Computed values

1. Pt2MoSi2Ge [Pmc21], (110) facet, 9.8 Å thick film: SevenNet-0 (machine-learned potential) surface energy γ 0.99 J m-2
2. Hf2FePtSb2 [I-42d], (110) surface, 4.4 Å film: r2SCAN surface energy γ 1.68 J m-2
3. Ti2CoGe2 [P4/mbm], (100) facet, 9.1 Å thick film: SOGGA (remark: doubtful: it includes the strain energy of another functional's geometry) surface energy γ 2.20 J m-2
4. AcSCl [F-43m], (110) facet, 12.3 Å thick film: r2SCAN surface energy γ 0.51 J m-2